DFT results

Compound & Symmetry & Case & Theory & Remark & Result \\
\hline
ordered K1.5Rb0.5AgBi & Pm & - & TASK & - & hole conductivity effective mass (directional harmonic mean) 2.188 mₑ \\
AuCu3Pd2 & P4/mmm & - & PET-OMAD-S (machine-learned potential) & - & stiffness matrix element C11 161.2 GPa; stiffness matrix element C12 172.9 GPa; stiffness matrix element C13 155.5 GPa; stiffness matrix element C33 198.4 GPa; stiffness matrix element C44 94.45 GPa \\
Nb4Co3Ir & I4/mmm & -3% uniaxial strain along [110] & PET-MAD-S 1.6 (machine-learned potential) & - & average volume per atom 14 A^3/atom \\
Sc2B3C & Imm2 & - & PBEsol & - & E_f -0.8 eV/atom \\
PbPt3Si2Ti3 & Imm2 & - & BEEF-vdW & - & theoretical band gap 0.8 eV \\
SnC3Si6 & Cm & - & r²SCAN & doubtful: the cell and its end members may not have kept one structure & excess enthalpy over a mechanical mixture of Cm Sn2Si3 and Cm C2Si3 -122.2 meV/atom \\
Hf2IrSi2 & Immm & - & HSE06 & - & bulk elastic modulus 198 GPa \\
Ag3CuIn2 & Pm & - & PBEsol & - & bulk elastic modulus 100 GPa \\
LaNiPtZn & R3m & - & PBEsol & - & electronic DOS in a window of about ±0.2 eV centered on the Fermi energy 0.485 states/eV per atom; average Fermi velocity 4.370 10⁵ m/s \\
germanium(IV) selenide (GeSe2) & I4/mcm & - & LDA & - & electronic DOS in a window of about ±0.2 eV centered on the Fermi energy 0.134 states/eV per atom \\
Cl6CsGaPb & P312 & - & LDA (VWN) & - & theoretical E_g^dir 3.375 eV \\
Ba2CaO6Ru & I4/m & - & SevenNet-l3i5 (machine-learned potential) & not the ground state & E_f -2.2 eV/atom \\
CaMg2Sb2 & P-3m1 & - & GLLB-SC & - & electron band mass 0.32 mₑ \\
RuSi2YZn & I-4m2 & - & SCAN+rVV10 & doubtful: it includes the strain energy of another functional's geometry & E_f -0.7 eV/atom \\
As3In6N2P & P3m1 & - & r²SCAN & - & electronic DOS in a window of about ±0.4 eV centered on the Fermi energy 0.085 states/eV per atom \\
calcium dioxide (CaO2) & C2/c & +1% uniaxial strain along [010] & PBEsol & - & static dielectric constant κ 10 \\
ordered Al0.5In0.5P0.25As0.75 & C2/m & +3.6% biaxial strain in the (001) plane & r²SCAN & - & softest optical mode frequency at q = 0 (negative if unstable) -57.57 cm⁻¹ \\
BiCuIn & P6_3mc & - & HISS & - & electronic DOS in a window of about ±0.2 eV centered on the Fermi energy 0.322 states/eV per atom \\
CdMn2O6Sn & R3 & - & r²SCAN & - & hole conductivity effective mass (directional harmonic mean) 0.744 mₑ; maximum atom-resolved spin moment 4.127 Bohr magnetons \\
AsBa3Br3P2Sr3 & Cm & - & PBEsol & - & bulk elastic modulus 31 GPa \\
CsRb2Ir3S6 & Cm & -1% biaxial strain in the (001) plane & HSE06 & - & average volume per atom 21 A^3/atom \\
Ca2GaPd3 & R-3m & - & r²SCAN & - & electronic DOS in a window of about ±0.2 eV centered on the Fermi energy 0.397 states/eV per atom; orientationally averaged unscreened plasma frequency 4.567 eV; in-plane Drude plasma frequency 3.874 eV; bare c-axis plasma frequency ω_p,c 5.706 eV; direction-averaged resistivity scaling figure of merit (ρ_0λ) 15.20 10⁻¹⁶ Ω m²; ρ_0λ within the basal plane 19.88 10⁻¹⁶ Ω m² \\
CdGeRb2Se4 & I-42m & on the lattice of K2CdGeSe4 & r²SCAN & - & static dielectric constant κ 8 \\
ordered PbSe0.6Te0.4 & R3m & - & PBEsol & without LO-TO splitting & highest optical phonon frequency at Γ 159 cm⁻¹ \\
AlBa3In3Pt3Zn2 & Cm & - & optB88-vdW & doubtful: it includes the strain energy of another functional's geometry & E_f -0.6 eV/atom \\
ordered Ga0.25Al0.75Sb & R3m & - & PBEsol & - & average volume per atom 29 A^3/atom \\
Ca2N2PdPt & Pmmm & - & PBEsol & doubtful & electron-phonon coupling constant λ 0.115; electronic mean free path at T = 300 K 25.96 nm \\
wurtzite-derived Mg2N3Sb & - & - & r2SCANh & - & theoretical E_g^dir 2.644 eV \\
CuTe4Zn3 & P-43m & +2% biaxial strain in the (110) plane, other dimensions held & PBEsol & without LO-TO splitting & highest optical phonon frequency at Γ 175 cm⁻¹ \\
Ag2Al4MoNb & P-4m2 & - & PBEsol & - & electronic DOS in a window of about ±0.2 eV centered on the Fermi energy 0.619 states/eV per atom; modulus of rigidity (Hill average) 49.48 GPa; E_VRH 132.8 GPa; stiffness matrix element C11 184.3 GPa; stiffness matrix element C12 167.4 GPa; stiffness matrix element C13 88.39 GPa \\
ordered Sc0.2In0.6Ga0.2N & R3m & - & PET-MAD-S 1.6 (machine-learned potential) & - & bulk elastic modulus 144 GPa \\
CdPb2SSe2 & P-3m1 & - & PET-OMat-S (machine-learned potential) & - & stiffness matrix element C44 23.76 GPa; Hill-averaged Poisson ratio 0.332; polycrystalline P-wave velocity 3.251 km s⁻¹; isotropic aggregate V_S 1.629 km s⁻¹; θ_D from the mean sound velocity 181.7 K \\